DFT results

| Compound | System | Method | Remark | log10(k$_{des}$/s⁻¹) at 200 °C | log10(k$_{des}$/s⁻¹) at 300 °C | log10(k$_{des}$/s⁻¹) at 400 °C |
|---|---|---|---|---|---|---|
| RuF4* on Al/Ru-terminated RuAl(110) | - | detailed balance with unit sticking on rev-vdW-DF2 | this method missed its lab check on binding energies; some starts fell apart, so it may be short-lived | -36.2 | -26.7 | -20.0 |
| AlH$_{2}$I on Al/Cu-terminated η2-CuAl(001) (axis setting b < c < a) | - | detailed balance with unit sticking on r2SCAN+rVV10//rev-vdW-DF2 | the same calculation in rev-vdW-DF2 missed its lab check on binding energies | -8.0 | -3.6 | -0.6 |
| Al(dmap)(CH3)2 adsorbed on Al/Cu-terminated θ-CuAl2(101) | dmap: 1-dimethylamino-2-propoxide | detailed balance with unit sticking on rev-vdW-DF2 | this method missed its lab check on binding energies | 3.2 | 5.8 | 7.5 |
| Al(CH$_{3}$)$_{2}$Br adsorbed on the ZrAl$_{3}$(110) surface, D0₂₃ structure, Al-terminated | - | detailed balance with unit sticking on rev-vdW-DF2 | this method missed its lab check on binding energies; some starts fell apart, so it may be short-lived | 2.3 | 5.0 | 6.8 |